formula  symmetry  case  theory  remark  surface energy σ [J m-2]
B20 PdAl(110)  -  thickness t = 10.3 Å  MACE-MPA-0 (machine-learned potential)  -  1.6
PbCO2Cl(110)  #12  thickness t = 4.1 Å  LDA  doubtful: it includes the strain energy of another functional's geometry  0.2
BaAu2SnS4  I222  (010) surface, 11.5 Å film  HSE06  -  0.1
tetragonal scheelite BiVO4  I41/a  (101) surface, 9.3 Å film  PBEsol  -  0.4
La5YSb6(010)  #12  thickness t = 20.4 Å  PET-OMAD-S (machine-learned potential)  -  0.8
SrAs2O6(10-11)  #193  thickness t = 5.9 Å  HSE06  -  0.8
In2AlN3  P-3m1  (10-10) surface, 13.6 Å film  PET-OMat-S (machine-learned potential)  -  1.6
Ba2AuCu(11-20)  #160  thickness t = 11.4 Å  LDA  doubtful: it includes the strain energy of another functional's geometry  0.6
MnCo2Al  Fm-3m  (110) surface, 6.0 Å film  PBEsol+SOC  -  2.7
Mg2Rh2Si(100)  #127  thickness t = 9.1 Å  r2SCAN+SOC  doubtful: it includes the strain energy of another functional's geometry  1.9
WSiC2(11-20)  #160  thickness t = 7.7 Å  PBEsol  -  2.2
IrRh2(001)  #141  thickness t = 17.1 Å  r2SCAN+SOC  doubtful: it includes the strain energy of another functional's geometry  3.0